First-principles data

With DFT-r2SCAN, we obtain for GdRhTe (space group F4̄3m, no. 216) an average net Bader charge per Gd atom of 1.53 e, an average net Bader charge per Rh atom of -0.89 e and an average net Bader charge per Te atom of -0.64 e.

With DFT-r2SCAN, we obtain for CuAg₈ (space group P3̄1m, no. 162) an average net Bader charge per Cu atom of 0.12 e and an average net Bader charge per Ag atom of -0.02 e.

Calculations on Pt₂AgIn₄ (space group R3̄m, no. 166) with DFT-r2SCAN yield an average net Bader charge per Pt atom of -1.22 e, an average net Bader charge per Ag atom of -0.18 e and an average net Bader charge per In atom of 0.66 e.

Calculations on CaNi₄P₃ (space group P4/mmm, no. 123) with DFT-r2SCAN yield an average net Bader charge per Ca atom of 1.36 e, an average net Bader charge per Ni atom of 0.12 e and an average net Bader charge per P atom of -0.61 e.

Calculations on ZrCoZnIn (space group F4̄3m, no. 216) with DFT-r2SCAN yield an average net Bader charge per Zr atom of 1.30 e, an average net Bader charge per Co atom of -0.82 e, an average net Bader charge per Zn atom of -0.40 e and an average net Bader charge per In atom of -0.07 e.

Calculations on Ba2CuAu3Bi4 (space group P-4m2) with r²SCAN+rVV10 yield an average net Bader charge per Ba atom of 1.33 e, an average net Bader charge per Cu atom of -0.07 e, an average net Bader charge per Au atom of -0.81 e and an average net Bader charge per Bi atom of -0.04 e.

With DFT-r2SCAN, we obtain for Sc₂Pd₃Au₃ (space group R32, no. 155) an average net Bader charge per Sc atom of 1.70 e, an average net Bader charge per Pd atom of -0.51 e and an average net Bader charge per Au atom of -0.62 e.

Calculations on Er₃Ru₂Ge₃ (space group Cmcm, no. 63) with DFT-r2SCAN yield an average net Bader charge per Er atom of 1.55 e, an average net Bader charge per Ru atom of -1.03 e and an average net Bader charge per Ge atom of -0.87 e.

With r²SCAN+rVV10, we obtain for PbMgSn₂Br₈ (space group P2/m, no. 10) an average net Bader charge per Pb atom of 1.22 e, an average net Bader charge per Mg atom of 1.72 e, an average net Bader charge per Sn atom of 1.22 e and an average net Bader charge per Br atom of -0.67 e.

Calculations on Rb₂AuGaH₆ (space group Cm, no. 8) with DFT-r2SCAN yield an average net Bader charge per Rb atom of 0.85 e, an average net Bader charge per Au atom of -0.22 e, an average net Bader charge per Ga atom of 1.03 e and an average net Bader charge per H atom of -0.42 e.

Calculations on NiRh₅Ga₆ (space group C2/m, no. 12) with DFT-r2SCAN yield an average net Bader charge per Ni atom of -0.22 e, an average net Bader charge per Rh atom of -0.69 e and an average net Bader charge per Ga atom of 0.61 e.

Calculations on LiLa₂Ge₄Si₂ (space group Cmmm, no. 65) with DFT-r2SCAN yield an average net Bader charge per Li atom of 0.82 e, an average net Bader charge per La atom of 1.46 e, an average net Bader charge per Ge atom of -0.48 e and an average net Bader charge per Si atom of -0.91 e.

With DFT-r2SCAN, we obtain for La₈Pd₅Pt (space group I4̄, no. 82) an average net Bader charge per La atom of 1.29 e, an average net Bader charge per Pd atom of -1.67 e and an average net Bader charge per Pt atom of -1.98 e.

With DFT-r2SCAN, we obtain for La₃Pt₇Cu₂ (space group R3̄m, no. 166) an average net Bader charge per La atom of 1.61 e, an average net Bader charge per Pt atom of -0.73 e and an average net Bader charge per Cu atom of 0.15 e.

Calculations on C6H5Cl3KNO5Ru (space group P-1) with r²SCAN+rVV10 yield an average net Bader charge per K atom of 0.87 e, an average net Bader charge per Ru atom of 1.54 e, an average net Bader charge per C atom of 0.52 e, an average net Bader charge per O atom of -1.00 e, an average net Bader charge per N atom of 0.20 e and an average net Bader charge per H atom of 0.21 e.

With DFT-r2SCAN, we obtain for Pt3In2Sn2 (space group C2/m) an average net Bader charge per Pt atom of -0.94 e, an average net Bader charge per In atom of 0.76 e and an average net Bader charge per Sn atom of 0.65 e.

Calculations on SrAu₆Sn₂ (space group P4/mmm, no. 123) with DFT-r2SCAN yield an average net Bader charge per Sr atom of 1.48 e, an average net Bader charge per Au atom of -0.34 e and an average net Bader charge per Sn atom of 0.29 e.

With DFT-r2SCAN, we obtain for YAgAl₃ (space group I4mm, no. 107) an average net Bader charge per Y atom of 1.63 e, an average net Bader charge per Ag atom of -2.43 e and an average net Bader charge per Al atom of 0.27 e.

Calculations on Ba₅PtAs₂O (space group Cmc2₁, no. 36) with r²SCAN+rVV10 yield an average net Bader charge per Ba atom of 1.30 e, an average net Bader charge per Pt atom of -1.40 e, an average net Bader charge per As atom of -1.82 e and an average net Bader charge per O atom of -1.44 e.

Calculations on Li₂Ca₃Cl₈ (space group Cmce, no. 64) with r²SCAN+rVV10 yield an average net Bader charge per Li atom of 0.91 e, an average net Bader charge per Ca atom of 1.60 e and an average net Bader charge per Cl atom of -0.83 e.

Calculations on Ca₂MgAu₂Ga₃ (space group Cm, no. 8) with DFT-r2SCAN yield an average net Bader charge per Ca atom of 1.38 e, an average net Bader charge per Mg atom of 1.44 e, an average net Bader charge per Au atom of -1.69 e and an average net Bader charge per Ga atom of -0.27 e.

Calculations on CaMgAu (space group P-62m) with DFT-r2SCAN yield an average net Bader charge per Ca atom of 1.37 e, an average net Bader charge per Mg atom of 1.31 e and an average net Bader charge per Au atom of -2.68 e.

Calculations on Co₃Ni₂Ir₂ (space group C2/m, no. 12) with DFT-r2SCAN yield an average net Bader charge per Co atom of 0.34 e, an average net Bader charge per Ni atom of 0.13 e and an average net Bader charge per Ir atom of -0.64 e.

Calculations on YPd₂Al₂ (space group I4/mmm, no. 139) with DFT-r2SCAN yield an average net Bader charge per Y atom of 1.80 e, an average net Bader charge per Pd atom of -2.53 e and an average net Bader charge per Al atom of 1.63 e.